Calculated properties

At the r2SCAN shifted to the HSE06 gap + spin-orbit coupling level, Mg$_{3}$UN$_{4}$ in No. 139 shows a refractive index n (λ → ∞) of 2.48, an electronic part of the relative permittivity (ε$_{el}$) of 6.14, a refractive index n (λ = 589 nm) of 2.60, a long-wavelength refractive-index anisotropy of 0.071, a birefringence (λ = 589 nm) of 0.047 and a direct-transition absorption onset at α = 1 × 10⁴ cm⁻¹ of 2.87 eV.
At the r2SCAN+rVV10 shifted to the HSE06 gap level, CdSe$_{6}$Br$_{2}$ in No. 12 shows a refractive index n (λ → ∞) of 2.55, an electronic part of the relative permittivity (ε$_{el}$) of 6.53, a refractive index n (λ = 589 nm) of 2.85, a long-wavelength refractive-index anisotropy of 0.329, a birefringence (λ = 589 nm) of 0.265 and a direct-transition absorption onset at α = 1 × 10⁴ cm⁻¹ of 2.24 eV.
At the r2SCAN+rVV10 shifted to the HSE06 gap level, K$_{3}$BiPu$_{2}$Te$_{6}$ in No. 12 shows a refractive index n (λ → ∞) of 2.53, an electronic part of the relative permittivity (ε$_{el}$) of 6.38, a refractive index n (λ = 589 nm) of 2.79, a long-wavelength refractive-index anisotropy of 0.238, a birefringence (λ = 589 nm) of 0.441 and a direct-transition absorption onset at α = 1 × 10⁴ cm⁻¹ of 2.15 eV.
According to r2SCAN+U shifted to the HSE06 gap, Mn$_{2}$OF$_{3}$ in No. 62 has a refractive index n (λ → ∞) of 1.75, an electronic part of the relative permittivity (ε$_{el}$) of 3.05, a refractive index n (λ = 589 nm) of 1.84, a long-wavelength refractive-index anisotropy of 0.313, a birefringence (λ = 589 nm) of 0.434 and an Abbe coefficient of 6.6.
At the r2SCAN shifted to the HSE06 gap level, K$_{3}$CuO$_{2}$ in No. 92 shows a refractive index n (λ → ∞) of 1.75, an electronic part of the relative permittivity (ε$_{el}$) of 3.05, a refractive index n (λ = 589 nm) of 1.80, a long-wavelength refractive-index anisotropy of 0.027, a birefringence (λ = 589 nm) of 0.031 and an Abbe coefficient of 20.
According to r2SCAN+U shifted to the HSE06 gap, Y3Mn2Sb3O14 in R-3m has a refractive index n (λ → ∞) of 1.94, an electronic part of the relative permittivity (ε$_{el}$) of 3.77, a refractive index n (λ = 589 nm) of 1.98, a long-wavelength refractive-index anisotropy of 0.009, a birefringence (λ = 589 nm) of 0.010 and a direct-transition absorption onset at α = 1 × 10⁴ cm⁻¹ of 3.54 eV.
At the r2SCAN+U shifted to the HSE06 gap level, Na$_{4}$MgNi$_{4}$O$_{10}$ in No. 1 shows a refractive index n (λ → ∞) of 2.35, an electronic part of the relative permittivity (ε$_{el}$) of 5.52, a refractive index n (λ = 589 nm) of 2.73, a long-wavelength refractive-index anisotropy of 0.416, a birefringence (λ = 589 nm) of 0.771 and a direct-transition absorption onset at α = 1 × 10⁴ cm⁻¹ of 2.08 eV.
According to r2SCAN+rVV10 shifted to the HSE06 gap, CuTe$_{2}$I in No. 14 has a refractive index n (λ → ∞) of 3.19, an electronic part of the relative permittivity (ε$_{el}$) of 10.2, a refractive index n (λ = 589 nm) of 4.11, a long-wavelength refractive-index anisotropy of 0.374, a birefringence (λ = 589 nm) of 0.360 and a direct-transition absorption onset at α = 1 × 10⁴ cm⁻¹ of 1.63 eV.
According to r2SCAN shifted to the HSE06 gap, Rb$_{2}$KIF$_{6}$ in No. 2 has a refractive index n (λ → ∞) of 1.53, an electronic part of the relative permittivity (ε$_{el}$) of 2.35, a refractive index n (λ = 589 nm) of 1.55, a long-wavelength refractive-index anisotropy of 0.154, a birefringence (λ = 589 nm) of 0.167 and an Abbe coefficient of 44.
At the r2SCAN shifted to the HSE06 gap level, SbB$_{3}$O$_{6}$ in No. 5 shows a refractive index n (λ → ∞) of 1.79, an electronic part of the relative permittivity (ε$_{el}$) of 3.19, a refractive index n (λ = 589 nm) of 1.81, a long-wavelength refractive-index anisotropy of 0.154, a birefringence (λ = 589 nm) of 0.166 and an Abbe coefficient of 41.
According to r2SCAN+rVV10 shifted to the HSE06 gap, Rb$_{2}$Au$_{2}$TeSe in No. 38 has a refractive index n (λ → ∞) of 2.26, an electronic part of the relative permittivity (ε$_{el}$) of 5.12, a refractive index n (λ = 589 nm) of 2.42, a long-wavelength refractive-index anisotropy of 0.422, a birefringence (λ = 589 nm) of 0.520 and a direct-transition absorption onset at α = 1 × 10⁴ cm⁻¹ of 3.08 eV.
According to r2SCAN+rVV10 shifted to the HSE06 gap, Ba2Te2S5 in P-1 has a refractive index n (λ → ∞) of 2.95, an electronic part of the relative permittivity (ε$_{el}$) of 8.73, a long-wavelength refractive-index anisotropy of 1.622, a birefringence (λ = 589 nm) of 1.384, a direct-transition absorption onset at α = 1 × 10⁴ cm⁻¹ of 1.35 eV and a calculated offset of the absorption onset above the band gap of 0.21 eV.